Simulation summary

Within HSEsol, the N_O–H_i complex in α-Al2O3 (R-3c) (ground-state configuration in each charge state) (remark: the pair may not be bound; not checked against measurements) is found to have a (-2/0) defect level above the top of the valence band of 6.95 eV, a ∂(ε(0/-2) − E_VBM)/∂P of 17 meV/GPa and a pressure coefficient of the energy separation from the (0/-2) level up to the CBM of 33 meV/GPa.
Interstitial N next to interstitial N in wurtzite GaN (P63mc) (in its lowest form at each charge) was studied in DFT-HSE06 (remark: not checked against measurements), where its (+1/+2) defect level above the top of the valence band equals 1.77 eV, its ∂(ε(+2/+1) − E_VBM)/∂P equals -9 meV/GPa and its pressure coefficient of the energy separation from the (+2/+1) level up to the CBM equals 47 meV/GPa.
A Mg_i center in Ge1 Si3 (P-4m2) (ordered alloy) was studied in r2SCAN with HSE06 band edges + a hydrogenic model with r2SCAN's band mass (remark: a lower state may be missing; this method missed its lab check), where its (+1/+2) defect level above the top of the valence band equals 0.80 eV, its (+1/+2) defect level below the bottom of the conduction band equals 0.12 eV, its (0/+1) defect level above the top of the valence band equals 0.90 eV and its (0/+1) defect level below the bottom of the conduction band equals 0.03 eV.
A B_O center in YAG (Y3Al5O12) was studied in r2SCAN with HSE06 band edges (remark: the host's gap may be too narrow), where its (-1/0) defect level above the top of the valence band equals 4.61 eV, its (-1/0) defect level below the bottom of the conduction band equals 1.65 eV, its (-2/-1) defect level above the top of the valence band equals 5.57 eV and its (-2/-1) defect level below the bottom of the conduction band equals 0.68 eV.
Within DFT-HSE06, a vacancy of Cl in free-standing monolayer BiOCl (remark: one charge is never the lowest in HSE06 (negative U); such values missed their lab check) is found to have a (0/+1) defect level above the top of the valence band of 3.56 eV, a (0/+1) defect level below the bottom of the conduction band of 0.21 eV, a (+1/0) charge transition level relative to the vacuum level of -4.61 eV, a (-1/0) defect level above the top of the valence band of 3.19 eV, a (-1/0) defect level below the bottom of the conduction band of 0.58 eV and a (0/-1) charge transition level relative to the vacuum level of -4.99 eV.
A N_i center in cubic SrTiO3 (Pm-3m) was studied in DD-RSH-CAM (remark: a lower state may be missing; this method missed its lab check), where its (+2/+3) defect level above the top of the valence band equals 1.74 eV, its (+2/+3) defect level below the bottom of the conduction band equals 2.52 eV, its (-1/0) defect level above the top of the valence band equals 2.84 eV and its (-1/0) defect level below the bottom of the conduction band equals 1.43 eV.
zirconium occupying one nitrogen site in a single layer of β-ZrNCl in vacuum was studied in rev-vdW-DF2 (remark: an unsure charge correction; such values missed their lab check), where its (-2/-1) defect level above the top of the valence band equals 2.78 eV, its (-2/-1) defect level below the bottom of the conduction band equals -0.87 eV and its (-1/-2) charge transition level relative to the vacuum level equals -4.10 eV.
tellurium atom replacing sulfur in a free-standing 1T-SnS2 monolayer was studied in rev-vdW-DF2 (remark: one charge is never the lowest in HSE06 (negative U); such values missed their lab check), where its (+1/+2) defect level above the top of the valence band equals -0.15 eV, its (+1/+2) defect level below the bottom of the conduction band equals 1.64 eV, its (+2/+1) charge transition level relative to the vacuum level equals -7.10 eV, its (0/+1) defect level above the top of the valence band equals -0.08 eV, its (0/+1) defect level below the bottom of the conduction band equals 1.57 eV and its (+1/0) charge transition level relative to the vacuum level equals -7.03 eV.
A Ca_Al center in Al7 In1 N8 (Cm) (ordered-alloy cell, site 2a, N coordination number 4, mean interatomic distance to these N atoms 1.91 Å) was studied in DFT-HSE06 (remark: the host's gap may be too narrow; not checked against measurements), where its (-1/0) defect level above the top of the valence band equals 0.85 eV and its (-1/0) defect level below the bottom of the conduction band equals 3.70 eV.
Within DD-r2SCAN, a W_Ge center in rutile GeO2 (ground-state configuration in each charge state) (remark: not checked against measurements) is found to have a (+1/+2) defect level above the top of the valence band of 1.95 eV, a ∂(ε(+2/+1) − E_VBM)/∂P of -7 meV/GPa and a pressure coefficient of the energy separation from the (+2/+1) level up to the CBM of 59 meV/GPa.
Within DFT-r2SCAN, a vacancy of C next to a vacancy of C in C (Fd-3m) (in its lowest form at each charge) (remark: the spin is unsure) is found to have a (-2/-1) defect level above the top of the valence band of 2.61 eV, a ∂(ε(-1/-2) − E_VBM)/∂P of 1 meV/GPa and a pressure coefficient of the energy separation from the (-1/-2) level up to the CBM of 4 meV/GPa.
Within DFT-HSE06, Bi on C's site in 4H-SiC (P63mc) (on the 2b site with 4 Si neighbours at a mean 1.88 Å) (remark: a less sure level; may be too deep; spin-orbit coupling matters here, and is left out; the host's gap may be too narrow; this method missed its lab check) is found to have a (0/+1) defect level above the top of the valence band of 2.89 eV and a (0/+1) defect level below the bottom of the conduction band of 0.25 eV.
Within r2SCAN+rVV10 with HSE06 band edges, an As_S center in Ge4 S1 Se3 (P-1) (ordered alloy) (remark: may be too deep; only probably shallow; this method missed its lab check) is found to have a (-1/0) defect level above the top of the valence band of 0.05 eV and a (-1/0) defect level below the bottom of the conduction band of 1.41 eV.
Within DD-r2SCAN, an Ir_Si center in quartz (SiO2) (P3221) (net magnetization 2 μB (q = -3), 1 μB (q = -4)) (remark: the spin is unsure; an unsure charge correction) is found to have a (-4/-3) defect level above the top of the valence band of 9.28 eV and a (-4/-3) defect level below the bottom of the conduction band of 1.30 eV.
Within DFT-HSE06, a K_Ga center in cubic GaAs (remark: not converged with the cell's size; spin-orbit coupling matters here, and is left out; a charge may not be stable) is found to have a (-1/0) defect level above the top of the valence band of 0.52 eV and a (-1/0) defect level below the bottom of the conduction band of 0.84 eV.
Within DFT-HSE06, a Sb_Zr center in O4 Si1 Zr1 (I41/amd) (remark: the host's gap may be too narrow; this method missed its lab check) is found to have a (-1/+1) defect level above the top of the valence band of 3.07 eV and a (-1/+1) defect level below the bottom of the conduction band of 3.38 eV.